[rev-vdW-DF2] cyclo[CH(SiH)CHCHCHCH]_ads → Cp_ads + SiH_ads on IrSi(011) (Si termination, b < a < c) (remark: the saddle has no imaginary mode on a rigid slab): Si-C distance in the transition state (breaking bond) = 2.18 Å, net Bader charge on the adsorbate in the transition state = -0.27 e, zero-point correction to the forward barrier = -0.04 eV
[rev-vdW-DF2] surface step cyclo[CH(SiI2)CHCHCHCH]* → (Cp)* + SiI2* on the Si-terminated C54-TiSi2(111) surface: Si-C distance in the transition state (breaking bond) = 2.52 Å, magnitude of the transition state's imaginary frequency (rigid slab) = 144 cm-1, net Bader charge on the adsorbate in the transition state = -0.63 e, zero-point correction to the forward barrier = -0.03 eV
[rev-vdW-DF2] the reaction Si(CH3)2* → SiCH3* + CH3* on Ir(111): Si-C distance in the transition state (breaking bond) = 2.09 Å, magnitude of the transition state's imaginary frequency (rigid slab) = 110 cm-1, net Bader charge on the adsorbate in the transition state = 1.06 e, zero-point correction to the forward barrier = 0.00 eV